Computed values

Calculations on NF3 adsorbed on Si(111), with one Cl on each top Si atom (coverage 0.87 per nm², intact) with rev-vdW-DF2//r²SCAN+rVV10 (remark: not checked against measurements) yield an adsorption energy (negative if bound) of -0.11 eV. With optB88-vdW//rev-vdW-DF2, we obtain for SiH4 adsorbed on Rh(111) precovered with 2.5 Me-amd per nm² (1.57 nm² cell, Me-amd: N,N'-dimethylacetamidinate) (remark: the same calculation in rev-vdW-DF2 missed its lab check on clean surfaces; it may split as it lands) an adsorption energy (negative if bound) of -0.23 eV. With optB88-vdW//rev-vdW-DF2, we obtain for Ir(MeCp)(cod) adsorbed on Ir(111) precovered with 5.0 O per nm² (1.61 nm² cell, cod: 1,5-cyclooctadiene) (remark: the same calculation in rev-vdW-DF2 missed its lab check on clean surfaces) an adsorption energy (negative if bound) of -1.65 eV and a change in adsorption energy from the clean surface (positive if weaker) of -0.28 eV. With HSE06-D3//r²SCAN+rVV10, we obtain for NbCl5 on clean monoclinic HfO2(-111) (coverage 0.76 × 10¹⁴ cm⁻², molecular state) (remark: not checked against measurements; at best metastable, as a reacted form is lower in r2SCAN+rVV10) an adsorption energy (negative if bound) of -3.70 eV. With r²SCAN+rVV10//rev-vdW-DF2, we obtain for SiHCl3/Si-terminated NbSi2(10-12) with an Nb precoverage of 16.9 nm⁻² (in-plane cell area 1.53 nm²) (remark: the same calculation in rev-vdW-DF2 missed its lab check on clean surfaces; the surface itself rearranges; the layer rearranges into a lower form than its reference; an adsorbed state may be short-lived; it may split as it lands; the layer is metastable) an adsorption energy (negative if bound) of -1.08 eV. Calculations on adsorbed CH3CHCH2 on Si/Ti-terminated Ti5Si3(0001) with r²SCAN+rVV10//rev-vdW-DF2 (remark: the same calculation in rev-vdW-DF2 missed its lab check; run without spin, with rev-vdW-DF2's change with spin added; the program warned about an electronic state) yield an adsorption energy (negative if bound) of -2.01 eV and a formation energy (against CH4(g) and H2(g)) of 1.16 eV. With rev-vdW-DF2, we obtain for enol-Hacac/Nb(110) (clean surface) (coverage 0.81 × 10¹⁴ cm⁻², molecular state) (remark: the same calculation in r2SCAN+rVV10 missed its lab check; at best metastable, as a reacted form is lower in r2SCAN+rVV10) an adsorption energy (negative if bound) of -2.96 eV. Calculations on pyridine adsorbed on α-cristobalite SiO2(101) with 4.9 NH2 per nm² (coverage 0.61 per nm², intact) with rev-vdW-DF2//r²SCAN+rVV10 (remark: not checked against measurements; the surface is metastable, as it has a lower form) yield an adsorption energy (negative if bound) of -0.49 eV. With rev-vdW-DF2//r²SCAN+rVV10, we obtain for Ru(EtCp)2 adsorbed on chlorinated rutile TiO2(110), with 2.6 terminal Cl and 2.6 bridging Cl per nm² (coverage 0.87 × 10¹⁴ cm⁻², molecular state) (remark: not checked against measurements; its spin isn't that in which it was relaxed; the gap nearly closes, so it's sensitive to the cell and method; depends on the slab's thickness) an adsorption energy (negative if bound) of -1.03 eV. With RPBE-D3//r²SCAN+rVV10, we obtain for Ta(NMe2)5 adsorbed on Ge(100)-(2×1), with one H on each dimer atom (coverage 0.78 per nm², intact) (remark: not checked against measurements; at best metastable, as a reacted form is lower in r2SCAN+rVV10) an adsorption energy (negative if bound) of -0.77 eV. Calculations on OH adsorbed on bare Ni(100) (coverage 1.04 per nm², intact) with vdW-DF2 (remark: the same calculation in r2SCAN+rVV10 missed its lab check) yield an adsorption energy (negative if bound) of -3.22 eV. With optB88-vdW//rev-vdW-DF2, we obtain for surface-bound SiFI3 on (210)-oriented HfSi (silicon termination, axial lengths b < c < a) (remark: the same calculation in rev-vdW-DF2 missed its lab check; an adsorbate has partly split; some starts fell apart, so it may be short-lived) an adsorption energy (negative if bound) of -2.89 eV and a formation energy (against HF(g), SiH4(g), HI(g) and H2(g)) of -6.16 eV. Calculations on Ru(hfac)2(CO)2 adsorbed on Ru(0001) precovered with 15.7 Zn per nm² (1.59 nm² cell, hfac: hexafluoroacetylacetonate) with optB88-vdW//rev-vdW-DF2 (remark: the same calculation in rev-vdW-DF2 missed its lab check on clean surfaces) yield an adsorption energy (negative if bound) of -0.66 eV. Calculations on SiH3(NMe2) adsorbed on GaAs(110), with one OH on each top Ga and one H on each top As (coverage 0.74 × 10¹⁴ cm⁻², molecular state) with RPBE-D3//r²SCAN+rVV10 (remark: not checked against measurements; the surface is metastable, as it has a lower form; a bond of the surface opens) yield an adsorption energy (negative if bound) of -0.49 eV. With optB88-vdW//rev-vdW-DF2, we obtain for CH3CH(CH3)OH adsorbed on the Pt (111) facet (remark: the same calculation in rev-vdW-DF2 missed its lab check) an adsorption energy (negative if bound) of -0.82 eV and a formation energy (against CH4(g), H2O(g) and H2(g)) of 1.30 eV. Calculations on N2O adsorbed on W(110), with half a layer of O in threefold hollows (2×1) (coverage 0.88 per nm², intact) with rev-vdW-DF2 (remark: not checked against measurements; at best metastable, as a reacted form is lower in r2SCAN+rVV10) yield an adsorption energy (negative if bound) of -1.19 eV. With rev-vdW-DF2, we obtain for the MoCl4 adsorbate on a tetragonal MoSi2(112) slab with Si termination and a pre-existing Mo adlayer of 19.4 atoms nm⁻² (in-plane cell area 1.24 nm²) (remark: this method missed its lab check on clean surfaces; an adsorbed state may be short-lived; it may split as it lands) an adsorption energy (negative if bound) of -7.44 eV. With RPBE-D3//r²SCAN+rVV10, we obtain for iPrOH adsorbed on fluorinated wurtzite ZnO(10-10), with 11.9 F per nm² (coverage 0.75 × 10¹⁴ cm⁻², molecular state) (remark: not checked against measurements; the surface is metastable, as it has a lower form; a bond of the surface opens) an adsorption energy (negative if bound) of -1.06 eV. Calculations on ClF3 adsorbed on fluorinated bixbyite In2O3(111), with 3.4 bridging F per nm² (coverage 0.56 per nm², intact) with HSE06-D3//r²SCAN+rVV10 (remark: not checked against measurements; partly dissociated, with a bond stretched by over 18%; at best metastable, as a reacted form is lower in r2SCAN+rVV10) yield an adsorption energy (negative if bound) of -1.20 eV. With RPBE//rev-vdW-DF2, we obtain for the Al(C2H5)3/Al3Sc(111) adsorption system (Al/Sc-terminated, 5.2 C2H5/nm² preadsorbed) (in-plane cell area 1.16 nm²) (remark: the same calculation in rev-vdW-DF2 missed its lab check on clean surfaces) an adsorption energy (negative if bound) of 0.35 eV. Calculations on H2O adsorbed on CH2CHCH2-precovered Mo(321) with 2.7 CH2CHCH2 per nm² (in-plane cell area 1.11 nm²) with r²SCAN+rVV10//rev-vdW-DF2 (remark: the same calculation in rev-vdW-DF2 missed its lab check on clean surfaces; the layer rearranges into a higher form than its reference, and a lower one may exist) yield an adsorption energy (negative if bound) of -0.56 eV and a change in adsorption energy from the clean surface (positive if weaker) of 0.42 eV. With RPBE//rev-vdW-DF2, we obtain for RuCl4 adsorbed on Al-terminated RuAl(100) precovered with 5.6 Cl per nm² (1.07 nm² cell) (remark: the same calculation in rev-vdW-DF2 missed its lab check on clean surfaces; the search may have missed a lower arrangement of the layer) an adsorption energy (negative if bound) of -2.48 eV and a change in adsorption energy from the clean surface (positive if weaker) of 3.02 eV. Calculations on hexafluorobutadiene adsorbed on Si0.5Ge0.5(100)-(2×1), with one Cl on each dimer atom (coverage 0.82 × 10¹⁴ cm⁻², molecular state) with ωB97M-V//r²SCAN+rVV10 (remark: not checked against measurements; one random arrangement of the alloy) yield an adsorption energy (negative if bound) of -0.34 eV. With ωB97M-V//r²SCAN+rVV10, we obtain for ZrCl4 adsorbed on fluorinated hexagonal La2O3(0001), with 15.0 F per nm² (coverage 0.83 per nm², intact) (remark: not checked against measurements; one of several forms of this termination; the surface is metastable, as it has a lower form; a bond of the surface opens) an adsorption energy (negative if bound) of -1.91 eV. Calculations on CO/GaSb(110), clean surface (coverage 0.63 × 10¹⁴ cm⁻², molecular state) with ωB97M-V//r²SCAN+rVV10 (remark: the same calculation in r2SCAN+rVV10 missed its lab check) yield an adsorption energy (negative if bound) of -0.32 eV. With r²SCAN+rVV10, we obtain for W(CO)6 on hydroxylated β-Ga2O3(010) with 5.8 nm⁻² terminal and 5.8 nm⁻² bridging OH (coverage 0.73 × 10¹⁴ cm⁻², molecular state) (remark: not checked against measurements) an adsorption energy (negative if bound) of -0.78 eV. Calculations on SiH2Cl2 on an AlN(0001) slab with OH on three out of four top Al atoms and H2O on the others (coverage 1.00 × 10¹⁴ cm⁻², molecular state) with ωB97M-V//r²SCAN+rVV10 (remark: not checked against measurements; the slab has an unscreened polarization field; the surface is metastable, as it has a lower form; at best metastable, as a reacted form is lower in r2SCAN+rVV10; a bond of the surface opens) yield an adsorption energy (negative if bound) of -0.48 eV. Calculations on CF2CCHC(CF2)OH adsorbed on the Al/Cu-terminated (101) surface of θ-CuAl2 with rev-vdW-DF2 (remark: this method missed its lab check) yield an adsorption energy (negative if bound) of -2.30 eV and a formation energy (against H2O(g), CH4(g), HF(g) and H2(g)) of 9.01 eV. With r²SCAN+rVV10, we obtain for W(CO)6 adsorbed on fluorinated bixbyite Y2O3(111) with 3.1 bridging F per nm² (coverage 0.52 × 10¹⁴ cm⁻², molecular state) (remark: not checked against measurements) an adsorption energy (negative if bound) of -1.30 eV. Calculations on MoCl5 adsorbed on the clean Pd(111) surface (coverage 0.95 × 10¹⁴ cm⁻², molecular state) with vdW-DF2 (remark: the same calculation in r2SCAN+rVV10 missed its lab check) yield an adsorption energy (negative if bound) of -2.17 eV. With RPBE//rev-vdW-DF2, we obtain for Co(CO)4 adsorbed on Co/Si-terminated CoSi(100) precovered with 12.8 H per nm² (1.17 nm² cell) (remark: the same calculation in rev-vdW-DF2 missed its lab check on clean surfaces; the layer rearranges into a higher form than its reference, and a lower one may exist; it may split as it lands) an adsorption energy (negative if bound) of 0.11 eV. With r²SCAN+rVV10, we obtain for BCl3 adsorption on GaN(10-10) bearing Ga–NH2 and N–H terminations, one per top atom (coverage 1.01 × 10¹⁴ cm⁻², molecular state) (remark: not checked against measurements) an adsorption energy (negative if bound) of -1.97 eV.